Computed values

Compound & System & Method & Remark & Result \\
\hline
β-Si3N4(0001) with 6.0 NH2 and 6.0 NH per nm² & surface Si atom (bonded to 3 N, and to F of the adsorbate; 1.5 Å below the adsorbate-free surface's top heavy atom) beside reacted F2 (split into FH2N (with NH2 from the slab, with no bond to the surface) and F (on Si)), coverage 0.67 per nm² & r2SCAN on r2SCAN+rVV10 geometries & other products may be lower & Bader charge of Si (ground state) 3.13 e; Bader charge of Si (with the core hole, counting its charge) 3.20 e \\
the gas-phase reaction Ru(chd)(CO)2 + C6H5OH → RuH(OC6H5)(chd)(CO)2 & second reactant: a molecular model of a phenolic hydroxyl; surface modeled: an oxidised carbon mask, or a resist; chd: 1,3-cyclohexadiene & ωB97X-D3(BJ) & - & Hirshfeld charge on the Ru in the first reactant 0.30 e; H-O distance (reacting bond in the second reactant) 0.96 Å; H-O Mayer bond order (reacting bond in the second reactant) 0.96 \\
rutile-type TiO$_{2}$ with 1 substitutional Ca on the Ti sublattice and 1 vacancy on the O sublattice per 12-formula-unit cell & lowest in energy of the arrangements tried, relaxed to σ$_{ij}$ = 0, P1 space group, indexed on the ideal rutile cell with a ≤ b & DFT-PBEsol & not checked against measurements; the rutile cell is partly reconstructed; the rutile cell can't hold a distortion that may lower it; functionals disagree on whether it's polar; the cell is polar, so this may be a frozen ferroelectric's response; undoped rutile TiO2 comes out much too soft; includes local shifts around the defects & ionic polarization from formal charges 19.4 μC/cm² \\
bond scission of adsorbed Al(CH$_{3}$)Br that gives Al(CH$_{3}$)* and Br* on molybdenum (110) & - & harmonic transition-state theory on optB88-vdW//rev-vdW-DF2 & the same calculation in rev-vdW-DF2 missed its lab check on barriers; a bond is so stretched that an adsorbate may be little more than its pieces & log10 of the forward rate constant in s⁻¹ (200 °C) 12.3; log10 of the forward rate constant in s⁻¹ (300 °C) 12.3; log10 of the forward rate constant in s⁻¹ (400 °C) 12.3 \\